Simulation summary

Task: estimate the BLYP result for a slab model of the (010) surface of TaMo intermetallic (~14 Å slab cut parallel to {110} of the cubic parent structure, with Ti occupying the outermost Ta sites).
Answer: electron work function 4.1 eV

Q: What does PBE give for the (110) surface of CdZnTe2 (I-42d) (11.1 Å film)?
A: The surface energy is 0.3 J m-2.

Q: What does PBEsol give for a neutral Cd-site vacancy (VCd) in a sheet of cadmium chloride CdCl2 (36-atom supercell)?
A: The separation of the outermost nuclei along the surface normal is 2.957 Å, the average outward movement of the atoms coordinating the defect site is 0.142 Å and the displacement d_max of the most displaced host atom is 0.147 Å.

Task: estimate the PBE result for a (001) slab of MnP-type CrP (Pnma) (8.9 Å thick film) (remark: doubtful).
Answer: average nearest-neighbour interatomic distance 2.310 Å, height difference between the highest and lowest nuclei in the film 8.271 Å and minimum interatomic distance 2.294 Å

Q: What does PBE give for the (100) surface of Mg5ZnO6 (C2/m) (6.4 Å film)?
A: The calculated min. direct gap is 3.101 eV.

Q: What does HSE06 give for ordered Cd0.25Hg0.75Te (P-43m) (remark: doubtful: it includes the strain energy of another functional's geometry)?
A: The excess enthalpy over a mechanical mixture of F-43m CdTe and F-43m HgTe is 7.552 meV per atom.

Task: estimate the PBEsol result for a (110) slab of tin tungsten oxide SnWO4 (I4_1md) (9.5 Å thick film) (remark: doubtful: the cell isn't fully relaxed).
Answer: ionisation energy 6.2 eV

Q: What does PBE give for a (001) slab of GeO2 (Pa-3) (9.5 Å thick film)?
A: The ionisation energy is 7.5 eV.

Q: What does PBEsol give for a (10-11) slab of NiFe intermetallic (R-3m) (4.3 Å thick film)?
A: The magnetic moment per atom is 1.7 Bohr magnetons per atom.

Q: What does SevenNet-0 (machine-learned potential) give for spinel ZnNi2O4?
A: The atomic volume is 10 Å^3/atom.

Q: What does AM05 give for the titanium niobium silicide TiNbSi4 (Amm2)?
A: The calculated bandgap is 0.0 eV.

Q: What does PBE+D3 give for neutral S on the Ga site (SGa) in a sheet of gallium sulfide GaS (36-atom supercell) (remark: doubtful)?
A: The E_vac − E_CBM is 5.8 eV.

Task: estimate the HSE06@PBE result for a (11-20) slab of CuPt-ordered In0.5Ga0.5P (4.0 Å thick film).
Answer: calculated bandgap 2.5 eV
In the lab, bulk In0.5Ga0.5P (CuPt-ordered, R3m) shows a band gap of 1.8 eV (298 K, spontaneously ordered sample, approximate value).

Q: What does PBEsol give for NaLi2Sc3N3Cl3 (Cm)?
A: The calculated bandgap is 3.5 eV.

Q: What does GFN1-xTB (tight binding) give for ordered WSe1.75Te0.25 (Pm)?
A: The G_Hill is 47.86 GPa, the Hill-averaged Young's modulus is 114.0 GPa and the νH is 0.191.

Task: estimate the PBE result for YNbO4 (Imm2).
Answer: calculated min. direct gap 3.982 eV
Experimentally, YNbO4 (C2/c) has an optical gap of 4.4 eV (luminescence excitation spectrum).

Q: What does PBEsol give for a Sb substitutional on Ge (SbGe) in ordered TiSi0.5Ge0.5 (P2/m) (+1.5% biaxial strain in the (001) plane (indexed on the ordered cell), 1 in 6)?
A: The lattice constant a is 2.866 Å, the lattice constant b is 3.828 Å, the lattice constant c is 5.711 Å, the mean dopant–neighbour distance over the 12 closest atoms is 2.887 Å and the volume change per atom is 1.590 %.

Task: estimate the PBE result for a (110) slab of platinum nickel silicide PtNiSi2 (P4mm) (4.6 Å thick film).
Answer: near-Fermi-level density of states (DOS, window half-width ≈ 0.2 eV) 0.231 states/eV per atom

Q: What does PBE give for a neutral Al vacancy in alpha-LiAlO2 (R-3m) (28-atom cell, from the pure elements) (remark: doubtful: it includes the strain energy of another functional's geometry)?
A: The E_form is 11.2 eV.

Q: What does PBE+D3 give for a (001) slab of CsGaS2-mC16 (8.3 Å thick film) (remark: doubtful: it includes the strain energy of another functional's geometry)?
A: The surface energy is 0.5 J m-2.

Q: What does PBE give for a neutral W-site vacancy (VW) in TaWCN (Pmm2) (32-atom supercell)?
A: The average outward movement of the atoms coordinating the defect site is 0.117 Å and the displacement d_max of the most displaced host atom is 0.141 Å.

Q: What does PBE give for the zinc tin oxide ZnSnO3 (C2/m)?
A: The lattice constant a is 13.01 Å, the lattice constant b is 3.265 Å, the lattice constant c is 6.159 Å, the density is 6.078 g/cm3, the average nearest-neighbour interatomic distance is 1.984 Å and the β angle of the conventional unit cell is 104.2 degrees.

Q: What does r2SCAN give for MgZnCd6S3Se5 (Cm) (remark: doubtful: it includes the strain energy of another functional's geometry)?
A: The formation energy per atom is -0.9 eV/atom.

Task: estimate the PBEsol result for a (100) slab of indium telluride In2Te5 (I4/m) (8.0 Å thick film).
Answer: ionisation energy 5.4 eV